Simulation summary

Ca₁₆La₇ZnSb₈O₄₈ [P1] by r2SCANh => mean atomic volume 13.8 A^3/atom